Calculated properties

[r²SCAN+rVV10] amorphous Zr90Al10 oxynitride with 25% N (remark: a learned potential made the glass; this method failed its lab check; its conductivities tend to be low): k_AF (T = 600 K) = 1.20 W m⁻¹ K⁻¹
[r²SCAN+rVV10] Si-Mg-Al-O glass (cation ratio Si:Mg:Al = 50:27:23) (remark: a learned potential made the glass): mass density (ρ) = 2.69 g/cm3